Simulation summary

Si$_{0.63}$Ca$_{0.37}$O$_{1.048}$N$_{0.388}$ glass by r2SCAN+rVV10 (remark: a learned potential made the glass) → ρ 2.859 g cm⁻³, elastic modulus (E) 101 GPa, average cation coordination number 4.87, mean bond length ⟨d⟩ 2.041 Å, per-atom formation energy -2.61 eV atom⁻¹